the reaction IrF2* → IrF* + F* on Ir(100) | harmonic transition-state theory on optB88-vdW//rev-vdW-DF2 (remark: the same calculation in rev-vdW-DF2 missed its lab check on barriers) | log10 of the forward rate constant in s⁻¹ (200 °C) 11.1 | log10 of the forward rate constant in s⁻¹ (300 °C) 11.3 | log10 of the forward rate constant in s⁻¹ (400 °C) 11.5 | log10 of the backward rate constant in s⁻¹ (300 °C, per site at unit coverages) 6.0
reaction MoCp2Cl2* → Mo(cyclo[CCHCHCHCH])CpCl2* + H* on Mo(110) precovered with 6.8 Cl per nm², in-plane cell area 1.75 nm² | harmonic transition-state theory on RPBE//rev-vdW-DF2 (remark: an adsorbed state may be short-lived; may be too fast, as any rise to the separated fragments isn't counted; the reactant is unbound in this method, so this means little) | log10 of the forward rate constant in s⁻¹ (200 °C) 1.9 | log10 of the forward rate constant in s⁻¹ (300 °C) 3.7 | log10 of the forward rate constant in s⁻¹ (400 °C) 4.9
the reaction Al(CH3)3* → Al(CH3)2* + CH3* on Al/Rh-terminated RhAl(110) precovered with 5.9 Cl per nm², 1.01 nm² cell | harmonic transition-state theory on optB88-vdW//rev-vdW-DF2 (remark: the same calculation in rev-vdW-DF2 missed its lab check on clean surfaces' barriers; the layer rearranges into a higher form than its reference, and a lower one may exist) | log10 of the forward rate constant in s⁻¹ (200 °C) 12.2 | log10 of the forward rate constant in s⁻¹ (300 °C) 12.4 | log10 of the forward rate constant in s⁻¹ (400 °C) 12.6 | log10 of the backward rate constant in s⁻¹ (300 °C, per site at unit coverages) 8.2 | log10 of the reaction probability per collision from the gas (300 °C, if the layer doesn't block it) -0.8
the reaction CH3CH2C* → CH3CHC* + H* on Al-terminated D023-ZrAl3(110) | harmonic transition-state theory on rev-vdW-DF2 (remark: this method missed its lab check on barriers) | log10 of the forward rate constant in s⁻¹ (200 °C) 8.4 | log10 of the forward rate constant in s⁻¹ (300 °C) 9.1 | log10 of the forward rate constant in s⁻¹ (400 °C) 9.5 | log10 of the backward rate constant in s⁻¹ (300 °C, per site at unit coverages) 8.8
HfSi(210) surface reaction CH3CH2CHC* → CH3CHCHC* + H* (Si-terminated slab, cell edges b < c < a) | harmonic transition-state theory on optB88-vdW//rev-vdW-DF2 (remark: the same calculation in rev-vdW-DF2 missed its lab check on barriers) | log10 of the forward rate constant in s⁻¹ (200 °C) 7.8 | log10 of the forward rate constant in s⁻¹ (300 °C) 8.6 | log10 of the forward rate constant in s⁻¹ (400 °C) 9.2 | log10 of the backward rate constant in s⁻¹ (300 °C, per site at unit coverages) 8.2
reaction Ru(dmpd)2* → Ru(dmpd)* + dmpd* on Ru(0001) precovered with 5.0 H per nm², 1.59 nm² cell, dmpd: 2,4-dimethylpentadienyl | harmonic transition-state theory on RPBE//rev-vdW-DF2 (remark: the barrier may be far too high, as the path may not begin at the reactant's lowest pose; the search may have missed a lower arrangement of the layer; DFT didn't follow the whole path; the saddle is mainly another motion than the bond's breaking; may be too fast, as any rise to the separated fragments isn't counted; the reactant is unbound in this method, so this means little) | log10 of the forward rate constant in s⁻¹ (200 °C) 1.3 | log10 of the forward rate constant in s⁻¹ (300 °C) 3.3 | log10 of the forward rate constant in s⁻¹ (400 °C) 4.7
RhCl(CO)2* + O* → RhCl(CO)* + CO2* on Rh(211) (7.5 O/nm² precoverage), in-plane cell area 1.07 nm² | harmonic transition-state theory on rev-vdW-DF2 (remark: this method missed its lab check on clean surfaces' barriers; the layer rearranges into a higher form than its reference, and a lower one may exist; the barrier may be too high, as the path starts above the reactants' lowest state; the barrier may be too low, as DFT didn't follow the whole path; may be too fast, as any rise to the separated fragments isn't counted) | log10 of the forward rate constant in s⁻¹ (200 °C, per site at unit coverages) -4.6 | log10 of the forward rate constant in s⁻¹ (300 °C, per site at unit coverages) -1.4 | log10 of the forward rate constant in s⁻¹ (400 °C, per site at unit coverages) 0.8
reaction Al(CH3)* + H* → Al* + CH4* on Al/Cu-terminated θ-CuAl2(101) | harmonic transition-state theory on optB88-vdW//rev-vdW-DF2 (remark: the same calculation in rev-vdW-DF2 missed its lab check on barriers) | log10 of the forward rate constant in s⁻¹ (200 °C, per site at unit coverages) -5.0 | log10 of the forward rate constant in s⁻¹ (300 °C, per site at unit coverages) -1.9 | log10 of the forward rate constant in s⁻¹ (400 °C, per site at unit coverages) 0.3 | log10 of the backward rate constant in s⁻¹ (300 °C, per site at unit coverages) -3.5
SiCl2I2* dissociation to SiClI2* + Cl* on the CoSi2(110) surface exposing both Co and Si | harmonic transition-state theory on RPBE//rev-vdW-DF2 | log10 of the forward rate constant in s⁻¹ (200 °C) 5.5 | log10 of the forward rate constant in s⁻¹ (300 °C) 6.9 | log10 of the forward rate constant in s⁻¹ (400 °C) 7.9 | log10 of the backward rate constant in s⁻¹ (300 °C, per site at unit coverages) -0.3 | log10 of the reaction probability per collision from the gas (300 °C) -11.5
dissociation of adsorbed CH3N(C)CHCH(O)N(CH2)CH3 into adsorbed CH3N(C)CHCH(O)N(CH)CH3 and H on Co(0001) | harmonic transition-state theory on r²SCAN+rVV10//rev-vdW-DF2 (remark: the same calculation in rev-vdW-DF2 missed its lab check on barriers; its magnetic state may differ from rev-vdW-DF2's) | log10 of the forward rate constant in s⁻¹ (200 °C) 6.2 | log10 of the forward rate constant in s⁻¹ (300 °C) 7.5 | log10 of the forward rate constant in s⁻¹ (400 °C) 8.4 | log10 of the backward rate constant in s⁻¹ (300 °C, per site at unit coverages) 5.2
SiH3CH3(ads) → SiH2CH3(ads) + H(ads) over Cp-precovered (1.9 per nm²) Ni/Si-terminated NiSi(111), in-plane cell area 1.54 nm² | harmonic transition-state theory on rev-vdW-DF2 (remark: this method missed its lab check on clean surfaces' barriers; an adsorbed state may be short-lived) | log10 of the forward rate constant in s⁻¹ (200 °C) 9.2 | log10 of the forward rate constant in s⁻¹ (300 °C) 9.4 | log10 of the forward rate constant in s⁻¹ (400 °C) 9.6
elementary step SiH3CH3* → CH3* + SiH3* over the Si termination of Mo3Si(110) in the presence of preadsorbed chlorine (8.9 atoms/nm²), in-plane cell area 1.35 nm² | harmonic transition-state theory on RPBE//rev-vdW-DF2 (remark: the layer rearranges into a higher form than its reference, and a lower one may exist) | log10 of the forward rate constant in s⁻¹ (200 °C) -37.4 | log10 of the forward rate constant in s⁻¹ (300 °C) -29.3 | log10 of the forward rate constant in s⁻¹ (400 °C) -23.6 | log10 of the backward rate constant in s⁻¹ (300 °C, per site at unit coverages) 0.7 | log10 of the reaction probability per collision from the gas (300 °C, if the layer doesn't block it) -44.8
reaction of adsorbed AlCl2 with adsorbed CuCl to form adsorbed AlCl3 and an adsorbed copper atom on Al/Cu-terminated η2-CuAl(001), with cell axes ordered b < c < a | harmonic transition-state theory on r²SCAN+rVV10//rev-vdW-DF2 (remark: the same calculation in rev-vdW-DF2 missed its lab check on barriers; the saddle is only one stage's, and another may be higher; DFT didn't follow the whole path) | log10 of the forward rate constant in s⁻¹ (200 °C, per site at unit coverages) 8.9 | log10 of the forward rate constant in s⁻¹ (300 °C, per site at unit coverages) 9.6 | log10 of the forward rate constant in s⁻¹ (400 °C, per site at unit coverages) 10.0 | log10 of the backward rate constant in s⁻¹ (300 °C, per site at unit coverages) 10.9
Cl-elimination step cyclo[CH(SiCl3)CHCHCHCH]* → cyclo[CH(SiCl2)CHCHCHCH]* + Cl* on a Ti5Si3(0001) slab with Si/Ti termination | harmonic transition-state theory on rev-vdW-DF2 (remark: this method missed its lab check on barriers; the program warned about an electronic state) | log10 of the forward rate constant in s⁻¹ (200 °C) 7.9 | log10 of the forward rate constant in s⁻¹ (300 °C) 8.8 | log10 of the forward rate constant in s⁻¹ (400 °C) 9.4 | log10 of the backward rate constant in s⁻¹ (300 °C, per site at unit coverages) -16.1 | log10 of the reaction probability per collision from the gas (300 °C) 0.0
reaction AlH3(N(CH3)3)* → AlH3* + N(CH3)3* on Al/Ni-terminated NiAl(110) precovered with 0.6 iPr-amd per nm², 1.64 nm² cell, iPr-amd: N,N'-diisopropylacetamidinate | harmonic transition-state theory on r²SCAN+rVV10//rev-vdW-DF2 (remark: the same calculation in rev-vdW-DF2 missed its lab check on clean surfaces' barriers; only an estimate, as no saddle converged; may be too fast, as any rise to the separated fragments isn't counted) | log10 of the forward rate constant in s⁻¹ (200 °C) 4.6 | log10 of the forward rate constant in s⁻¹ (300 °C) 6.1 | log10 of the forward rate constant in s⁻¹ (400 °C) 7.1 | log10 of the reaction probability per collision from the gas (300 °C, if the layer doesn't block it) 0.0
the reaction Si3H8* → SiH3SiH2* + SiH3* on Si-terminated tetragonal MoSi2(112) precovered with 4.0 N(CH3)2 per nm², 1.24 nm² cell | harmonic transition-state theory on RPBE//rev-vdW-DF2 (remark: only an estimate, as no saddle converged; the reactant is unbound in this method, so this means little) | log10 of the forward rate constant in s⁻¹ (200 °C) -14.7 | log10 of the forward rate constant in s⁻¹ (300 °C) -10.1 | log10 of the forward rate constant in s⁻¹ (400 °C) -7.0